Computed values

crystal, case, functional, remark, (+/-) level's depth below the conduction band minimum [eV]
fluorine incorporated in place of oxygen in a low-density amorphous InGaZnO4 network (mass density 5.53 g/cm³), "original O-site coordination: Ga, Zn and In at 1.86, 1.96 and 2.11 Å, respectively", HISS, a learned potential made the glass; not checked against measurements; one site in one model; includes a lasting rearrangement of the glass, -0.08